Simulation summary

compound	symmetry	case	experiment	functional	theoretical VBM–CBM gap [eV]
intermetallic AuAgSn3	#5	-	-	PBE	0.00
Li4PCl	#166	-1.5% (0001) biaxial strain	-	GW (G0W0 from PBE)	1.89
Sn3Ge4SeTe6	#8	-	-	HSE06	0.57
LaYO3	P3m1	-	-	HSE06	5.55
karrooite (MgTi2O5)	-	-1% (100) biaxial strain	unstrained MgTi2O5 (pseudobrookite, Cmcm): band gap = 3.4 eV	PBE	2.74
ordered Sn0.5Ge0.5	#119	+1% [110] uniaxial strain	-	LDA	0.00
h-BN	-	-1.5% (0001) biaxial strain	unstrained BN (hexagonal, P63/mmc): band gap = 6.4 eV (approximate)	HSE06@PBE	4.96
Cd4SSe2Te	#6	-1.5% [010] uniaxial strain	-	HSE06@PBE	0.88